{"compound": "orthorhombic Cs2Mg2Zn6AsP5", "space_group": "Fmm2, no. 42", "method": "r2SCAN0", "remark": "doubtful: it includes the strain energy of another functional's geometry", "mixing energy relative to CsMgZn3As3 and CsMgZn3P3 in the Pmm2 structure [meV per atom]": 4.742}